Computed values

r2SCAN+rVV10 gives a freestanding (101)-oriented tetragonal ZrO2 (P42/nmc) thin film with a thickness of 5 cation layers (indexed on a 3.6 × 3.6 × 5.2 Å cell, with 4 × (O replaced by NH) on each face per 45 Å² cell) (remark: not checked against measurements) a longitudinal surface stress along the 7.19 Å edge of the surface cell (negative if compressive) of 2.21 N/m, a surface stress σ_s perpendicular to the 7.19 Å cell vector (negative if compressive) of 4.05 N/m and a magnitude of the surface shear stress along the 7.19 Å cell edge of 0.01 N/m. r2SCAN-D4//ωB97X-D3(BJ) gives gaseous FeF3 (name: iron trifluoride) (remark: not checked against measurements) a vertical IP of 12.37 eV, an adiabatic ionisation energy of 11.80 eV, a vertical electron affinity (VEA) of 2.74 eV, an adiabatic electron affinity (EA_a) of 2.97 eV and a vertical detachment energy of the anion of 3.35 eV. r2SCAN+rVV10 on rescaled rev-vdW-DF2 geometries predicts that Ag substituting for one Al atom at a depth of 4.9 Å in Al/Sc-terminated Al3Sc(111) (remark: the same calculation in rev-vdW-DF2 missed its lab check on pure metals) has a substitution energy of Ag for Al relative to bulk Ag and bulk Al of 0.39 eV. r2SCAN with HSE06 band edges predicts that an antimony substitutional on phosphorus in c-boron phosphide (in the growth that favours it most, with chemical potentials relative to the elements of 0 eV for Sb and -0.7 eV for P) (remark: not checked against measurements) has a ΔE_f(q = 0) with the Fermi energy at the VBM of 1.99 eV and a defect formation enthalpy with the Fermi energy at midgap of 1.99 eV. harmonic free energies on optB88-vdW//rev-vdW-DF2 gives adsorbed layer of Cl atoms on Al/Ru-terminated RuAl(110) (1.01 nm² cell) (remark: not checked against measurements; rough, and ignores reactions) an equilibrium coverage at 200 °C and 10 Pa Cl2 of 9.9 per nm², an equilibrium coverage at 300 °C and 10 Pa Cl2 of 9.9 per nm² and an equilibrium coverage at 400 °C and 10 Pa Cl2 of 7.9 per nm². rev-vdW-DF2 predicts that Cu(acac)2 adsorbed on Al-terminated θ-CuAl2(001) precovered with 10.9 O per nm² (1.83 nm² cell, acac: acetylacetonate) (remark: the surface itself rearranges; the layer rearranges into a lower form than its reference; an adsorbed state may be short-lived; it may split as it lands) has a net QTAIM charge on the adsorbate of -1.67 e, a change in surface work function after adsorption of -1.10 eV and a largest harmonic frequency of the adsorbed species of 3100 cm-1. HSE06 (relaxed in HSE06) predicts that vacant O site in amorphous In–Ga–Zn oxide (In:Ga:Zn = 1:1:2) (mean over sites, Fermi level at the conduction band minimum, against ½O2) (remark: a learned potential made the glass; not checked against measurements; some of its traps are shallow in r2SCAN, and may ionise in a larger cell) has a defect formation energy E^f[X^q] for q = 0 of 3.48 eV. RPBE-D3//r2SCAN+rVV10 predicts that MeOH adsorbed on bare β-Ga2O3(010) (coverage 0.73 per nm², intact) (remark: the surface is metastable, as it has a lower form) has a ΔE_ads (negative means binding) of -1.50 eV. r2SCAN+rVV10 predicts that one N2 molecule in a-Ta2O5 (at one cell's lowest site, centred 2.46 Å from the nearest atom of the undisturbed glass, closest contact N to O 2.53 Å, at rest) (remark: a learned potential made the glass) has a net Bader charge on the molecule of -0.05 e, a molecular bond length of 1.112 Å, a max. glass-atom displacement of 0.31 Å and an E_strain (glass) of 0.17 eV. r2SCAN+rVV10 predicts that pseudomorphic V/Ru(0001) (3 monolayers) has a work function Φ of 4.56 eV, a closest film–substrate contact to Ru, first film layer of 2.50 Å, a Bader charge per atom in the first layer of 0.36 e, an absolute value of the Hirshfeld-projected spin moment per atom, top layer of 1.18 Bohr magnetons and a top-layer ε_d relative to E_F of 0.69 eV. ωB97M-V//ωB97X-D3(BJ) gives gaseous TiCl4(OMe2) (name: tetrachloro(dimethyl ether)titanium) (remark: not checked against measurements; far from the other functionals) a vertical detachment energy of the anion of 3.39 eV. PBE0-D3(BJ)/SMD//B3LYP-D4 gives the aqueous cleavage of the Si-N bond of SiH2(NH2)-NHSiH3 (a cluster model of hydrogen-rich nitride or polysilazane) by OH⁻ (3 further explicit waters, etchant at 1 mol/L, associative path) (remark: this method missed its lab check) a Gibbs energy change ΔG for forming the prereaction complex from the separated reactants at 25 °C of 29.5 kJ mol⁻¹, a Gibbs free energy of the first transition state (Si-O bond formation and H transfer) relative to the separated reactants at 25 °C of 50.1 kJ mol⁻¹, a free energy of the adduct intermediate relative to the isolated reactants at 25 °C of 13.1 kJ mol⁻¹, a Gibbs free energy ΔG at 25 °C of the second transition state, involving cleavage of the Si–N bond and 2 hydrogen transfers, referenced to infinitely separated reactants of 42.2 kJ mol⁻¹ and a ΔG_PC relative to isolated reactants (T = 25 °C) of -27.1 kJ mol⁻¹. transition-state theory on r2SCAN+rVV10 predicts that a single HCl molecule on suspended graphene with one H-terminated nanopore (ten atoms of two adjacent rings missing, one H on each of 8 rim atoms) (remark: not checked against measurements; rough, by a factor of ten or more; no tunnelling) has a log10(rate/s⁻¹) for single-pore barrier crossing from the gas (p = 1 bar, T = 25 °C) of 1.7, a base-10 logarithm of the per-pore translocation prefactor in s⁻¹ from the gas phase at 1 bar and 25 °C of 4.9, a log10(rate/s⁻¹) for single-pore barrier crossing from the gas (p = 1 bar, T = 400 °C) of 4.0 and a base-10 logarithm of the per-pore translocation prefactor in s⁻¹ from the gas phase at 1 bar and 400 °C of 5.5. scalar-relativistic r2SCAN gives the Co + Mo system (two neutral atoms in free space) (lowest electronic state found, positive if the Mo end is positive) an electric dipole moment at an internuclear distance of 0.6 Å of 3.24 D, an electric dipole moment at an internuclear distance of 0.7 Å of 2.05 D, an electric dipole moment at an internuclear distance of 0.8 Å of 2.22 D, an electric dipole moment at an internuclear distance of 0.9 Å of 2.15 D, an electric dipole moment at an internuclear distance of 1 Å of 2.26 D and an electric dipole moment at an internuclear distance of 1.1 Å of 2.28 D. ωB97M-V//r2SCAN+rVV10 predicts that ZrCl4 on the fully Si–Cl terminated Si(111) surface (coverage 0.87 per nm², intact) (remark: not checked against measurements) has a ΔE_ads (negative means binding) of -0.39 eV. harmonic transition-state theory on RPBE//rev-vdW-DF2 predicts that the surface reaction Al(CH3)I2_ads → Al(CH3)I_ads + I_ads on single-crystal Cu(111) has a log10 of the rate constant of the forward reaction in s⁻¹ at 200 °C of 12.0, a log10 of the rate constant of the forward reaction in s⁻¹ at 300 °C of 12.0, a log10 of the rate constant of the forward reaction in s⁻¹ at 400 °C of 12.1 and a log10 of the reactive sticking coefficient at 300 °C of 0.0. scalar-relativistic Hartree-Fock gives an isolated pair of neutral Ca and Sc atoms (lowest electronic state found, relative to the separate atoms) (remark: not checked against measurements) a pair potential V(r) at r = 0.2 Å of 8130.7 eV, a pair potential V(r) at r = 0.25 Å of 5195.8 eV, a pair potential V(r) at r = 0.3 Å of 3420.3 eV, a pair potential V(r) at r = 0.35 Å of 2346.5 eV, a pair potential V(r) at r = 0.4 Å of 1662.0 eV and a pair potential V(r) at r = 0.45 Å of 1208.3 eV. PBE0-D3(BJ) predicts that the gas-phase reaction YH3 + NH3 → YH2(NH2) + H2 (remark: not checked against measurements; the reactants first form a complex; the barrier from the reactants' complex may be much higher) has a Δ‡H (one step, 298 K, from separated reactants) of -87.6 kJ mol⁻¹ and an activation entropy ΔS‡ at 298 K and 1 bar, elementary step, referenced to the isolated reactants of -140 J/(mol K). scalar-relativistic r2SCAN predicts that the Sr + Rh system (two neutral atoms in free space) (lowest electronic state found) has a highest occupied molecular orbital energy at a separation of 0.7 Å of -2.17 eV, a highest occupied molecular orbital energy at a separation of 0.8 Å of -2.39 eV, a highest occupied molecular orbital energy at a separation of 0.9 Å of -2.67 eV, a highest occupied molecular orbital energy at a separation of 1 Å of -2.80 eV, a highest occupied molecular orbital energy at a separation of 1.1 Å of -2.85 eV and a highest occupied molecular orbital energy at a separation of 1.2 Å of -2.84 eV. r2SCAN ΔSCF on r2SCAN+rVV10 geometries gives a C atom (in C2H6In; bonded to 3 H and In; one of 2 alike) of reacted InMe3 (split into C2H6In (on F) and CH3 (on Hf)) on fluorinated (-111) face of monoclinic-phase HfO2 carrying 18.3 fluorine atoms per square nanometer (coverage 0.76 per nm²) (remark: not checked against measurements; the surface is metastable, as it has a lower form; other products may be lower) a chemical shift ΔE_b of the C 1s core level relative to C with 3 H and one In as bonded neighbours in an isolated In(CH3)3 molecule of 1.09 eV, an initial-state part of the C 1s shift (relative to C bonded to 3 H and In in gaseous InMe3) of 1.99 eV and a final-state (screening) part of the C 1s shift (relative to C bonded to 3 H and In in gaseous InMe3) of -0.90 eV. TASK predicts that V_O defect in the interface region of a-Al2O3 on a-SiO2 (4.1 Å into the amorphous Al2O3 from interface 2, at a site bonded to 3 Al) (remark: one site in one model; a metastable level in HSE06; includes a wider rearrangement of the stack; the carrier is trapped on other atoms nearby; not converged with the cell's size; an unsure charge correction; a lower structure may be missing; the same calculation in HSE06 missed its lab check) has a +2/+1 trap level above the valence band edge of amorphous Al2O3 of 3.30 eV. r2SCAN+rVV10 predicts that a free-standing (11-20) film of 10 cation layers cut from wurtzite (P63mc) ZnO (at +2% biaxial strain, bare) (remark: not checked against measurements) has a cation interlayer distance d_1,2, counted from the surface and averaged over the two sides of the slab of 1.274 Å, a cation interlayer distance d_2,3, counted from the surface and averaged over the two sides of the slab of 1.663 Å, a cation interlayer distance d_3,4, counted from the surface and averaged over the two sides of the slab of 1.543 Å, a cation interlayer distance d_4,5, counted from the surface and averaged over the two sides of the slab of 1.598 Å and a cation interlayer distance d_5,6, counted from the surface and averaged over the two sides of the slab of 1.566 Å. r2SCAN+rVV10//rev-vdW-DF2 predicts that decomposition of adsorbed Mo(CO)6 to adsorbed Mo(CO)5 and adsorbed CO on the Mo(111) surface (remark: the same calculation in rev-vdW-DF2 missed its lab check) has an energy barrier for the surface reaction from the adsorbed initial state of 0.08 eV and an E_TS − E(gas-phase reactant) of -4.92 eV. transition-state theory with Eckart tunneling on PBE0-D3(BJ)//ωB97X-D3(BJ) gives the gas-phase reaction HN(CH3)2 + Si(OH)3(Si(OH)3) → SiH(OH)3 + Si(OH)3(N(CH3)2) (second reactant: a molecular model of an oxygen vacancy, which is an Si-Si bond; surface modeled: silica) (remark: not checked against measurements) a log₁₀ of the rate coefficient in cm³ molecule⁻¹ s⁻¹ at 100 °C in the high-pressure limit of -24.1, a log₁₀ of the rate coefficient in cm³ molecule⁻¹ s⁻¹ at 200 °C in the high-pressure limit of -22.4, a log₁₀ of the rate coefficient in cm³ molecule⁻¹ s⁻¹ at 300 °C in the high-pressure limit of -21.2 and a log₁₀ of the rate coefficient in cm³ molecule⁻¹ s⁻¹ at 400 °C in the high-pressure limit of -20.4.